PBEsol+DMFT run on CrRh₄Ga₃ (space group R3̄m, rhombohedral), neutral Ga-on-Rh antisite (8-fold site), 32-atom cell finished: largest lasting moment of a d shell in the paramagnet = 3.828 μB, largest instantaneous moment of a d shell = 3.997 μB